{"compound": "initially bare Al(110), after adsorbing 13.3 S per nm²", "system": "0.90 nm² cell", "method": "RPBE//r2SCAN+rVV10", "remark": "a rebuilt layer, which a real surface needn't reach; r2SCAN+rVV10 missed its lab check on level shifts", "work function [eV]": 4.50, "shift in work function (ΔΦ) caused by the surface modification [eV]": 0.47}
{"compound": "Cl-covered Ru(0001) at a coverage of 15.9 Cl atoms/nm², starting from the clean surface", "system": "simulation cell with a 0.76 nm² cross-section parallel to the surface", "method": "rev-vdW-DF2//r2SCAN+rVV10", "remark": "a rebuilt layer, which a real surface needn't reach; r2SCAN+rVV10 missed its lab check on level shifts", "work function [eV]": 6.68, "shift in work function (ΔΦ) caused by the surface modification [eV]": 1.45}
{"compound": "surface-bound NH3 on the (111) facet of iridium", "system": "1.03 nm² of surface per periodic cell", "method": "rev-vdW-DF2", "remark": "at best metastable in rev-vdW-DF2", "WF at 6.8 per nm² [eV]": 2.40, "mean Bader charge per adsorbate at 6.8 per nm² [e]": 0.04}
{"compound": "adsorbate layer of CH3 on CoSi2(111) with Si termination", "system": "1.12 nm² of surface per periodic cell", "method": "rev-vdW-DF2", "remark": "lies above a mixture of thinner and denser layers in rev-vdW-DF2", "WF at 3.6 per nm² [eV]": 4.43, "mean Bader charge per adsorbate at 3.6 per nm² [e]": -0.61}
{"compound": "bare Cu(111)", "system": "inhibitor layer of butyltrihydroxysilane (bound by Si(nBu)(OH)3 → SiC4H11O3* + ½ H2), 1.48 nm² cell, 0.7 molecules per nm²", "method": "r2SCAN+rVV10", "work function [eV]": 4.38}
{"compound": "coherent epitaxial Mo film on Mg(0001)", "system": "2-monolayer film", "method": "r2SCAN+rVV10", "work function [eV]": 3.72, "nearest-neighbor distance from the first layer to substrate Mg [angstrom]": 3.05, "top-layer spin magnetic moment per atom (Hirshfeld, absolute value) [Bohr magnetons]": 0.00, "top-layer d-band center, εd − EF [eV]": -0.08}
{"compound": "Mo", "space_group": "Im-3m", "system": "free-standing 1.64 nm diameter [111] nanowire, 37 atoms per repeat", "method": "r2SCAN", "remark": "this method missed its lab check on elements' work functions", "work function [eV]": 4.39}
{"compound": "adlayer of TiCp on Si-terminated C54-TiSi2(111)", "system": "1.36 nm² of surface per periodic cell", "method": "rev-vdW-DF2", "remark": "lies above a mixture of thinner and denser layers in rev-vdW-DF2", "WF at 3.7 per nm² [eV]": 3.87, "mean Bader charge per adsorbate at 3.7 per nm² [e]": 0.68}
{"compound": "H-covered Rh(111) at a coverage of 12.1 H atoms/nm², starting from the clean surface", "system": "simulation cell with a 0.75 nm² cross-section parallel to the surface", "method": "RPBE//r2SCAN+rVV10", "remark": "its electronic state is in doubt; r2SCAN+rVV10 missed its lab check on level shifts; r2SCAN+rVV10's magnetism here may be an artefact", "work function [eV]": 5.04, "shift in work function (ΔΦ) caused by the surface modification [eV]": 0.06}
{"compound": "RuAl intermetallic", "space_group": "Pm-3m", "system": "freestanding (100) thin film (t = 0.75 nm), 5-layer slab, Al-terminated on both sides", "method": "r2SCAN", "remark": "this method missed its lab check on elements' work functions", "work function [eV]": 3.10}
{"compound": "adsorption layer of CH3CH(CH3)O on the (210) facet of TiSi (silicon termination, cell edges b < c < a)", "system": "0.97 nm² of surface per periodic cell", "method": "rev-vdW-DF2", "remark": "the surface itself rearranges", "WF at 6.2 per nm² [eV]": 3.09, "mean Bader charge per adsorbate at 6.2 per nm² [e]": -0.67}
{"compound": "IrAl intermetallic", "space_group": "Pm-3m", "system": "freestanding 0.49-nm-diameter nanowire oriented along the [110] direction, 6 atoms per unit cell, composition Al3Ir3", "method": "RPBE on rescaled r2SCAN geometries", "remark": "this method missed its lab check on elements' work functions; counted from a Fermi level inside its gap", "work function [eV]": 4.47}